First-principles data

compound & symmetry & case & theory & calculated smallest direct gap [eV] & lab value \\
\hline
HgCd₃S₃Te & P3m1, no. 156 & - & hybrid DFT (HSE06) & 0.258 & - \\
SiSe₂ & P3̄m1, no. 164 & keeping the SiS₂ lattice & N12-SX & 2.093 & - \\
CdAuF₅ & P1̄, no. 2 & -1.5% (001) biaxial strain & evGW0@r2SCAN & 6.901 & - \\
Pb₄Ga₄GeS₁₂ & P4̄2₁c, no. 114 & (001)-plane biaxial strain: +3.6%, cell clamped out of plane & GW (G0W0@PBE) & 3.276 & unstrained Pb4Ga4GeS12 (tetragonal, P-421c): band gap = 2.35 eV (approximate) \\